DFT results

Formula, Symmetry, Theory, Result
C10H8Cl2CuN2, P-1, r2SCAN+rVV10, 2p orbital population per N atom (occupied states) 3.4; centre of gravity of the occupied N 2p states with respect to the top of the valence band -5.07 eV; 1s orbital population per H atom (occupied states) 0.7; centre of gravity of the occupied H 1s states with respect to the top of the valence band -6.26 eV; 3d orbital population per Cu atom (occupied states) 9.3; centre of gravity of the occupied Cu 3d states with respect to the top of the valence band -2.15 eV
trigonal EuCrPoO₆, No. 163, r2SCAN, 5d orbital population per Eu atom (occupied states) 1.0; band center ε_5d − EF of occupied Eu states -3.84 eV; 4f orbital population per Eu atom (occupied states) 6.3; band center ε_4f − EF of occupied Eu states -1.08 eV; 3d orbital population per Cr atom (occupied states) 4.0; band center ε_3d − EF of occupied Cr states -2.54 eV
tetragonal BaMg₂In, No. 129, r2SCAN, 5p orbital population per Ba atom (occupied states) 6.0; band center ε_5p − EF of occupied Ba states -13.94 eV; 5s orbital population per In atom (occupied states) 1.7; band center ε_5s − EF of occupied In states -5.34 eV; 5p orbital population per In atom (occupied states) 3.6; band center ε_5p − EF of occupied In states -1.35 eV
hexagonal MgPtGa, No. 194, r2SCAN, 5d orbital population per Pt atom (occupied states) 9.2; band center ε_5d − EF of occupied Pt states -3.63 eV; 4s orbital population per Ga atom (occupied states) 1.4; band center ε_4s − EF of occupied Ga states -7.04 eV; 4p orbital population per Ga atom (occupied states) 2.7; band center ε_4p − EF of occupied Ga states -3.72 eV
monoclinic K₂DySbTe₄, No. 10, r2SCAN+rVV10, 5s orbital population per Te atom (occupied states) 1.8; centre of gravity of the occupied Te 5s states with respect to the top of the valence band -10.25 eV; 5p orbital population per Te atom (occupied states) 4.7; centre of gravity of the occupied Te 5p states with respect to the top of the valence band -1.67 eV
monoclinic La₃Au₈Al₃, No. 12, r2SCAN, 5d orbital population per La atom (occupied states) 2.2; band center ε_5d − EF of occupied La states -2.92 eV; 4f orbital population per La atom (occupied states) 0.2; band center ε_4f − EF of occupied La states -2.48 eV; 5d orbital population per Au atom (occupied states) 9.6; band center ε_5d − EF of occupied Au states -5.03 eV
trigonal CdMnTeO₆, No. 163, r2SCAN+U, 5p orbital population per Te atom (occupied states) 1.2; centre of gravity of the occupied Te 5p states with respect to the top of the valence band -5.25 eV; 2p orbital population per O atom (occupied states) 5.0; centre of gravity of the occupied O 2p states with respect to the top of the valence band -2.54 eV
tetragonal Ca₂Sc₂Bi₂As, No. 139, r2SCAN+rVV10, 4s orbital population per As atom (occupied states) 1.6; band center ε_4s − EF of occupied As states -12.03 eV; 4p orbital population per As atom (occupied states) 4.3; band center ε_4p − EF of occupied As states -4.00 eV
orthorhombic ScMg₅Au₆, No. 71, r2SCAN, 3d orbital population per Sc atom (occupied states) 2.0; band center ε_3d − EF of occupied Sc states -2.69 eV; 5d orbital population per Au atom (occupied states) 9.8; band center ε_5d − EF of occupied Au states -5.09 eV
orthorhombic Y₂Rh₃Ga₉, No. 63, r2SCAN, 4p orbital population per Ga atom (occupied states) 2.1; band center ε_4p − EF of occupied Ga states -3.68 eV
hexagonal La₂RhAl₃, No. 194, r2SCAN, 3p orbital population per Al atom (occupied states) 2.1; band center ε_3p − EF of occupied Al states -2.61 eV
tetragonal Pd₇AuTe₂, No. 139, r2SCAN, 4d orbital population per Pd atom (occupied states) 9.3; band center ε_4d − EF of occupied Pd states -2.77 eV; 5d orbital population per Au atom (occupied states) 9.7; band center ε_5d − EF of occupied Au states -3.82 eV; 5s orbital population per Te atom (occupied states) 1.7; band center ε_5s − EF of occupied Te states -12.76 eV
cubic MgHfAuZn, No. 216, r2SCAN, 5d orbital population per Hf atom (occupied states) 3.7; band center ε_5d − EF of occupied Hf states -2.69 eV; 5d orbital population per Au atom (occupied states) 9.6; band center ε_5d − EF of occupied Au states -5.71 eV; 3d orbital population per Zn atom (occupied states) 9.9; band center ε_3d − EF of occupied Zn states -7.81 eV
trigonal Cs₃KRu₂O₈, No. 164, r2SCAN, 5p orbital population per Cs atom (occupied states) 5.9; centre of gravity of the occupied Cs 5p states with respect to the top of the valence band -8.12 eV; 3p orbital population per K atom (occupied states) 5.9; centre of gravity of the occupied K 3p states with respect to the top of the valence band -13.15 eV; 4d orbital population per Ru atom (occupied states) 5.4; centre of gravity of the occupied Ru 4d states with respect to the top of the valence band -5.66 eV
Bi2MnSbO8, Cmmm, r2SCAN+U, 5s orbital population per Sb atom (occupied states) 0.7; band center ε_5s − EF of occupied Sb states -9.21 eV; 5p orbital population per Sb atom (occupied states) 1.1; band center ε_5p − EF of occupied Sb states -5.82 eV; 2p orbital population per O atom (occupied states) 5.0; band center ε_2p − EF of occupied O states -3.79 eV
tetragonal Ta₆FeRu, No. 139, r2SCAN, 5d orbital population per Ta atom (occupied states) 4.0; band center ε_5d − EF of occupied Ta states -2.32 eV; 3d orbital population per Fe atom (occupied states) 6.8; band center ε_3d − EF of occupied Fe states -2.16 eV; 4d orbital population per Ru atom (occupied states) 7.3; band center ε_4d − EF of occupied Ru states -3.28 eV